Calculated properties

## Cs$_{2}$F$_{5}$MgRb [Immm, No. 71]
DFT (r2SCAN) results
enthalpy of formation: -3.2 eV per atom

## Li3N-type NNa$_{3}$
DFT (r2SCAN) results
number of electrons in occupied 2p states per N atom: 4.6
band center ε_2p − E$_{F}$ of occupied N states: -0.55 eV